| Compound | Case | Theory | Remark | Minimum principal static relative permittivity | Intermediate principal value of the static permittivity tensor | Largest principal component of the total (electronic + ionic) static dielectric tensor |
|---|---|---|---|---|---|---|
| Mg-doped rutile TiO2 with 1 Mg replacing Ti and 1 O vacancy per 8 formula units | single-domain (110) thin film coherent with MoO2, at 0 K and constant strain, energetically preferred among sampled configurations, P1 structure, axes a ≤ b of the rutile parent cell | DFT-LDA | the same calculation in r2SCAN+rVV10 missed its lab check; for one orientation of the dopants; the cell is polar, so this may be a frozen ferroelectric's response; undoped rutile TiO2 comes out much too soft | 38.9 | 39.5 | 60.2 |
| germanium-alloyed rutile TiO2 containing 1 Ge in place of Ti per 8 formula units | (110) film at +2% biaxial strain, space group Cm, the ideal rutile cell's axes a ≤ b, single domain at 0 K and fixed strain | DFT-LDA | the same calculation in r2SCAN+rVV10 missed its lab check; functionals disagree on whether it's polar; for one orientation of the dopants; the soft mode is very sensitive to the pseudopotentials; the cell is polar, so this may be a frozen ferroelectric's response; undoped rutile TiO2 comes out much too soft | 151 | 262 | 530 |
| Ca-doped BaTiO3 perovskite (1 Ca replacing Ba per 8 f.u.) | single-domain R3m phase at 0 K, strain fixed at the stress-free geometry, pseudocubic a ≤ b ≤ c | r2SCAN+rVV10 with PBEsol's Born charges and ε∞ | this method missed its lab check; functionals disagree over twofold along one direction; functionals give different space groups; the cell is polar, so this may be a frozen ferroelectric's response | 33.1 | 85.7 | 85.7 |
| rutile TiO2 with 2 Al for Ti and 1 O vacancy in 8 formula units | lowest arrangement found, (100) film at -1% biaxial strain, space group P1, the ideal rutile cell's axes, single domain at 0 K and fixed strain | r2SCAN+rVV10 with PBEsol's Born charges and ε∞ | this method missed its lab check; undoped rutile TiO2 comes out much too soft | 27.1 | 31.9 | 60.0 |
| rutile-based superlattice of TiO2 and SiO2 layered parallel to the (110) plane | 2 and 2 cation planes in turn, stress-free, space group Pma2, the ideal rutile cell's axes a ≤ b, single domain at 0 K and fixed strain | DFT-LDA | the same calculation in r2SCAN+rVV10 missed its lab check; functionals disagree on whether it's polar; the cell is polar, so this may be a frozen ferroelectric's response; its symmetry isn't settled; undoped rutile TiO2 comes out much too soft | 23.1 | 36.5 | 1100 |
| perovskite LaAlO3 | stress-free, space group Imma, pseudocubic axes a ≤ b ≤ c, single domain at 0 K and fixed strain | GGA-PBEsol | - | 25.1 | 26.1 | 29.0 |
| rutile-type TiO2 | (110) film strained 25% of the way to the lattice of MoO2, space group Imma, the ideal rutile cell's axes a ≤ b, single domain at 0 K and fixed strain | r2SCAN+rVV10 with PBEsol's Born charges and ε∞ | this method missed its lab check; undoped rutile TiO2 comes out much too soft | 147 | 166 | 246 |
| perovskite SrTiO3 with 1 Y for Ti and 1 interstitial H in 8 formula units | lowest arrangement found, stress-free, space group P1, pseudocubic axes a ≤ b ≤ c, single domain at 0 K and fixed strain | r2SCAN+rVV10 with PBEsol's Born charges and ε∞ | this method missed its lab check; the cell is polar, so this may be a frozen ferroelectric's response; omits the quantum motion that keeps real SrTiO3 non-polar | 34.0 | 68.0 | 90.6 |
| Ga/V co-substituted rutile TiO2 (1 Ga and 1 V per 8 f.u., each replacing one Ti) | lowest-energy ordering found, stress-free lattice, symmetry P1, ideal rutile axes chosen so that a ≤ b, single domain, mechanically clamped response at 0 K | r2SCAN+rVV10 with PBEsol's Born charges and ε∞ | this method missed its lab check; the cell is polar, so this may be a frozen ferroelectric's response; undoped rutile TiO2 comes out much too soft | 50.4 | 59.8 | 75.4 |
| perovskite SrTiO3 with 1 Zr for Ti in 4 formula units | (001) film at -1% biaxial strain, space group P1, pseudocubic axes a ≤ b, single domain at 0 K and fixed strain | GGA-PBEsol | the same calculation in r2SCAN+rVV10 missed its lab check; a very soft mode makes the permittivity uncertain normal to the film; for one orientation of the dopants; the cell is polar, so this may be a frozen ferroelectric's response; its symmetry isn't settled; omits the quantum motion that keeps real SrTiO3 non-polar | 49.8 | 195 | 237 |
| perovskite modification of SrTiO3 | coherent (111) film at -3% biaxial strain, one C2/m domain, pseudocubic axes a, b, c from shortest to longest, 0 K, strain held constant | GGA-PBEsol | the same calculation in r2SCAN+rVV10 missed its lab check; functionals disagree over twofold along one direction; omits the quantum motion that keeps real SrTiO3 non-polar | 183 | 218 | 453 |
| Be-substituted rocksalt MgO (1 Be_Mg per 16-f.u. cell) | (111) film at -1% biaxial strain, space group Cm, pseudocubic axes a ≤ b ≤ c, single domain at 0 K and fixed strain | GGA-PBEsol | the same calculation in r2SCAN+rVV10 missed its lab check; r2SCAN+rVV10 misses the rise in permittivity seen in real (Be,Mg)O films | 9.82 | 10.0 | 10.8 |
| a (111) superlattice of perovskite SrTiO3 and BaTiO3 | 1 and 1 cation planes in turn, stress-free, space group R3m, pseudocubic axes a ≤ b ≤ c, single domain at 0 K and fixed strain | GGA-PBEsol | the same calculation in r2SCAN+rVV10 missed its lab check; functionals disagree over twofold along one direction; the cell is polar, so this may be a frozen ferroelectric's response; omits the quantum motion that keeps real SrTiO3 non-polar | 63.3 | 136 | 136 |
| rutile TiO2 with 1 La for Ti and 1 interstitial H in 8 formula units | lowest arrangement found, stress-free, space group P1, the ideal rutile cell's axes a ≤ b, single domain at 0 K and fixed strain | r2SCAN+rVV10 with PBEsol's Born charges and ε∞ | this method missed its lab check; the rutile cell is partly reconstructed; undoped rutile TiO2 comes out much too soft | 15.7 | 50.1 | 54.7 |
| (111) superlattice composed of the perovskites SrTiO3 and CaHfO3 | 1 and 1 cation planes in turn, stress-free, space group Pc, pseudocubic axes a ≤ b ≤ c, single domain at 0 K and fixed strain | r2SCAN+rVV10 with PBEsol's Born charges and ε∞ | this method missed its lab check; the cell is polar, so this may be a frozen ferroelectric's response; omits the quantum motion that keeps real SrTiO3 non-polar | 43.3 | 47.9 | 49.9 |
| Al/Cl co-substituted anatase TiO2 with 1 Al on the Ti sublattice and 1 Cl on the O sublattice per 16 f.u. | space group P1, lowest-energy configuration sampled, fully relaxed at zero pressure, a ≤ b in the parent anatase frame, single domain, strain held fixed, 0 K | r2SCAN+rVV10 with PBEsol's Born charges and ε∞ | this method missed its lab check; the cell is polar, so this may be a frozen ferroelectric's response | 26.6 | 48.6 | 94.2 |
| perovskite-structured SrHfO3 with 1 vacancy on the Hf sublattice and 2 on the O sublattice per 8 f.u. | 0 K clamped monodomain response, lowest-energy atomic arrangement found, zero-stress geometry in P1, axes a_pc ≤ b_pc ≤ c_pc | r2SCAN+rVV10 with PBEsol's Born charges and ε∞ | this method missed its lab check | 21.1 | 21.2 | 25.0 |
| rutile-based superlattice of TiO2 and ZrO2 layered parallel to the (001) plane | 1 and 3 cation planes in turn, stress-free, space group Cmmm, the ideal rutile cell's axes a ≤ b, single domain at 0 K and fixed strain | GGA-PBEsol | the same calculation in r2SCAN+rVV10 missed its lab check; undoped rutile TiO2 comes out much too soft | 69.2 | 71.9 | 91.2 |
| perovskite CaHfO3 | (110) film at 0% biaxial strain, space group P-1, pseudocubic axes a ≤ b, single domain at 0 K and fixed strain | GGA-PBEsol | not checked against measurements | 25.0 | 26.9 | 45.7 |
| Mg-doped rutile TiO2 with 1 Mg replacing Ti and 1 O vacancy per 8 formula units | monodomain (110) epilayer, -2% biaxial strain, most stable arrangement identified, sp. gr. Cm, ideal rutile crystal axes a ≤ b, constant-strain conditions at 0 K | r2SCAN+rVV10 with PBEsol's Born charges and ε∞ | this method missed its lab check; for one orientation of the dopants; the cell is polar, so this may be a frozen ferroelectric's response; undoped rutile TiO2 comes out much too soft | 30.2 | 40.4 | 68.4 |
| anatase TiO2:Dy (2 Dy replacing Ti, 1 O vacancy, 8-formula-unit cell) | space group P1, lowest-energy configuration sampled, fully relaxed at zero pressure, a ≤ b in the parent anatase frame, single domain, strain held fixed, 0 K | DFT-LDA | the same calculation in r2SCAN+rVV10 missed its lab check; the anatase cell is probably only metastable; the anatase cell is partly reconstructed | 14.9 | 20.8 | 24.2 |
| Al/Ta co-substituted rutile TiO2 (1 Al and 1 Ta per 8 f.u., each replacing one Ti) | monodomain (110) epilayer, -2% biaxial strain, most stable arrangement identified, sp. gr. Cm, ideal rutile crystal axes a ≤ b, constant-strain conditions at 0 K | GGA-PBEsol | the same calculation in r2SCAN+rVV10 missed its lab check; for one orientation of the dopants; the cell is polar, so this may be a frozen ferroelectric's response; undoped rutile TiO2 comes out much too soft | 39.0 | 56.0 | 94.5 |
| hafnium-alloyed rutile TiO2 containing 1 Hf in place of Ti per 8 formula units | (101) epi layer, fully strained to SnO2, sp. gr. P1, ideal rutile a, b, c axes, single domain at 0 K, fixed-strain boundary conditions | GGA-PBEsol | the same calculation in r2SCAN+rVV10 missed its lab check; for one orientation of the dopants; the cell is polar, so this may be a frozen ferroelectric's response; undoped rutile TiO2 comes out much too soft | 54.6 | 79.2 | 165 |
| perovskite SrZrO3 | (110) film at +2% biaxial strain, space group Pnma, pseudocubic axes a ≤ b, single domain at 0 K and fixed strain | r2SCAN+rVV10 with PBEsol's Born charges and ε∞ | not checked against measurements | 33.6 | 37.4 | 52.7 |